First-principles data

Within HSE06 with spin-orbit coupling, CsHf$_{2}$P$_{3}$ [P-3m1] is found to have a HSE06 band gap reduction due to spin-orbit coupling of 0.00 eV.

Within HSE06 with spin-orbit coupling, GaGe$_{2}$Bi [I-42d] is found to have a HSE06 band gap reduction due to spin-orbit coupling of 0.00 eV.

Within HSE06 with spin-orbit coupling, Be3Hg2Si5As10 [I-4] is found to have a HSE06 band gap reduction due to spin-orbit coupling of 0.14 eV.

BiTeS [C2/m] was studied in HSE06 with spin-orbit coupling, where its HSE06 band gap reduction due to spin-orbit coupling equals 0.08 eV.